Simulation summary

Ti-Re-Al compound Ti3Re8Al (space group P3m1, no. 156) by MACE-MPA-0 (machine-learned potential) → elastic constant C44 59.27 GPa, Poisson's ratio (Hill average) 0.369, longitudinal speed of sound in a polycrystal 5.251 km/s, transverse speed of sound in a polycrystal 2.392 km/s, elastic Debye temperature 316.5 K
Fe2PtCoNi4 (space group P4/mmm) by MACE-MPA-0 (machine-learned potential) → elastic constant C44 132.3 GPa, Poisson's ratio (Hill average) 0.292, longitudinal speed of sound in a polycrystal 5.825 km/s, transverse speed of sound in a polycrystal 3.157 km/s, elastic Debye temperature 459.4 K